We ran MACE-MPA-0 (machine-learned potential) on the (11-20) facet of ordered ZnS0.75Te0.25 in R3m (slab thickness = 7.8 Å) and found that its γ_surf is 0.25 J/m².
We ran BLYP on the (11-20) surface of wurtzite CdO in P63mc (14.5 Å film) and found that its ionisation energy is 5.52 eV.
When a neutral Cr-on-Mn antisite in Mn2Cr3GaS8 in R-3m (28-atom cell) is calculated with BLYP, the net spin magnetisation per cell is 0.999 Bohr magnetons and the maximum local spin moment is 3.892 Bohr magnetons.
We ran LAK on Sn substituting for Mn in AlB2-type MnB2 in P6/mmm (1 in 8) and found that its density of electronic states g(E) within roughly 0.4 eV on either side of the Fermi level is 0.216 states/eV per atom, its spin polarization P close to the Fermi level is -16.85 %, its net spin magnetisation per cell is 2.343 Bohr magnetons and its maximum local spin moment is 3.706 Bohr magnetons.
We ran rMS-RPBEl on intermetallic Au2InSn3 in P-6m2 and found that its density of electronic states g(E) within roughly 0.4 eV on either side of the Fermi level is 0.442 states/eV per atom.
When PtAu15 in P-6m2 is calculated with r²SCAN, the lattice parameter a is 5.726 Å and the c is 9.818 Å.
We ran r²SCAN on P substituting for O (site 2 of 3) in LaBiAl2O6 in Imm2 (16.7% P) (remark: doubtful) and found that its net spin magnetisation per cell is 0.037 Bohr magnetons and its maximum local spin moment is 0.019 Bohr magnetons.
We ran r²SCAN on neutral Ir on the Co site (next to 6 Co and 6 Ir) in intermetallic Ir3Co5 in I4/mmm (32 atoms per supercell) and found that its density of electronic states g(E) within roughly 0.4 eV on either side of the Fermi level is 1.060 states/eV per atom, its spin polarization P close to the Fermi level is -39.28 %, its net spin magnetisation per cell is 46.09 Bohr magnetons and its maximum local spin moment is 2.100 Bohr magnetons.
We ran optB88-vdW on a nanosheet of Pt3SnS4Se4 in Cm (thickness of 2 layers) and found that its calculated Eg (direct) is 0.962 eV.
When neutral Sc on the Ba site in intermetallic BaSc2Pt2 in I4/mmm (25 atoms per supercell) is calculated with GGA-PBEsol, the density of electronic states g(E) within roughly 0.4 eV on either side of the Fermi level is 0.902 states/eV per atom.
When ScInS2 in R-3m is calculated with GGA-PBEsol, the C33 is 111.0 GPa, the C44 is 28.60 GPa, the Poisson's ratio (Hill) is 0.257, the vL (polycrystal) is 4.736 km s⁻¹, the transverse wave speed cT in a polycrystalline solid is 2.707 km s⁻¹ and the Debye temperature ΘD from the average sound velocity is 321.5 K.
We ran DSH on Cu on the Ca site in Ca3PBr3 in Pm-3m (dopant: Cu, 4.76%) and found that its calculated widest gap in the density of states around EF is 1.732 eV, its calculated ε(lowest unoccupied) − ε(highest occupied) is 1.605 eV, its net spin magnetisation per cell is 1 Bohr magnetons and its maximum local spin moment is 0.634 Bohr magnetons.
When Au on the Co site (next to 2 Co, 4 Fe and 6 Pd) in intermetallic Fe2Co3Pd3 in P-4m2 (substituted fraction x = 1/12) is calculated with r²SCAN, the density of electronic states g(E) within roughly 0.4 eV on either side of the Fermi level is 0.613 states/eV per atom, the spin polarization P close to the Fermi level is -58.53 %, the net spin magnetisation per cell is 49.61 Bohr magnetons and the maximum local spin moment is 3.378 Bohr magnetons.
When LiNbO3-type ZnSnO3 in R3c is calculated with GGA-PBEsol, the C44 is 71.02 GPa, the Poisson's ratio (Hill) is 0.317, the vL (polycrystal) is 6.457 km s⁻¹, the transverse wave speed cT in a polycrystalline solid is 3.345 km s⁻¹ and the Debye temperature ΘD from the average sound velocity is 497.2 K.
We ran r²SCAN on Te on the Se site in ZnBe3S3Se in R3m (substituted fraction x = 1/4) and found that its lattice parameter a is 3.605 Å, its c is 35.73 Å, its ⟨dNN⟩ (dopant site, 4-fold coordination) is 2.448 Å and its lattice volume change on a per-atom basis is 1.975 %.
When a neutral Se vacancy (next to 1 Ta and 2 W) in a sheet of TaWS2Se2 (36-atom cell, from the pure elements) is calculated with r2SCAN+SOC (remark: doubtful: it includes the strain energy of another functional's geometry), the ΔEf is 2.66 eV.
When La on the Sr site in intermetallic SrMg11Pt in C2/m (substituted fraction x = 1/4) is calculated with r²SCAN, the lattice parameter a is 5.717 Å, the cell length b is 14.38 Å, the c is 7.729 Å, the ⟨dNN⟩ (dopant site, 20-fold coordination) is 3.696 Å and the lattice volume change on a per-atom basis is -0.565 %.
When intermetallic TaCo2Al in Fm-3m is calculated with HSE, the calculated energy gap is 0.00 eV.
When As substituting for O (next to 1 Cu) in a sheet of Sn3CuO4 (25% As) is calculated with DFT-LDA, the density of electronic states g(E) within roughly 0.4 eV on either side of the Fermi level is 0.275 states/eV per atom.
When a neutral Sn vacancy in Cd2Sn2As3Sb in C2 (32-atom cell, from the pure elements) is calculated with AM05 (remark: doubtful: it includes the strain energy of another functional's geometry), the ΔEf is 1.16 eV.
When a neutral S vacancy defect (site 1 of 2) in Ge3SSeTe in P1 (36-atom supercell, elemental reference states) is calculated with GGA-PBEsol, the ΔEf is 2.17 eV.
When the (100) surface of La2Pd2Sn in P4/mbm (11.7 Å film) is calculated with r²SCAN, the mean distance to the closest neighbouring atom is 2.918 Å, the distance between the top and bottom atomic planes of the slab is 10.32 Å and the shortest nearest-neighbor distance is 2.779 Å.
When the (001) facet of calcium pyroselenite (CaSe2O5) in C2/c (slab thickness = 13.4 Å) is calculated with HSE, the calculated Eg (direct) is 4.975 eV.
We ran HSEsol on a nanosheet of lanthanum thallium iodide (LaTlI) in P-3m1 (1 layer thick) and found that its calculated energy gap is 0.70 eV.
When S on the I site (next to 4 K and 2 Na) in ordered K0.6Na0.4I in Immm (substituted fraction x = 1/15) is calculated with r²SCAN, the ΔE_sub is 2.63 eV.
When neutral P on the As site (site 2 of 2) in In3PAsSb in Pm (24 atoms per supercell) is calculated with HSE, the calculated ε(lowest unoccupied) − ε(highest occupied) is 0.143 eV.
We ran GGA-PBEsol on the (110) facet of cesium sodium titanium chloride (Cs2NaTiCl6) in Fm-3m (slab thickness = 7.3 Å) and found that its conduction band minimum below the vacuum level is 3.72 eV.
We ran r²SCAN on Ga6In6PN9As2 in P3m1 (pair in the middle configuration) and found that its lattice parameter a is 7.062 Å, its c is 17.67 Å and its shortest P···P pair distance d_min is 5.038 Å.
When intermetallic Ti5RhCo4 in P4/mmm is calculated with SevenNet-l3i5 (machine-learned potential), the bulk elastic modulus is 172 GPa.
When Na on the Rb site in rubidium potassium palladium bromide (RbKPdBr4) in Pmmm (substituted fraction x = 1/8) is calculated with HSE, the ΔE_sub is 0.77 eV.
We ran HSE on half-Heusler TiNiGe in F-43m and found that its cell volume per atom is 14.7 A^3/atom.
We ran GGA-PBEsol on La6AsS5 in C2/m and found that its density of electronic states g(E) within roughly 0.4 eV on either side of the Fermi level is 0.483 states/eV per atom.